DFT results

r²SCAN run on CdPb4SSe4 in I4/m finished: directionally averaged hole effective mass (harmonic mean) = 0.263 m₀
TASK run on tetragonal Al2BaO6Ti in P4/mmm, in the BaAl2HfO6 lattice finished: directionally averaged hole effective mass (harmonic mean) = 1.980 m₀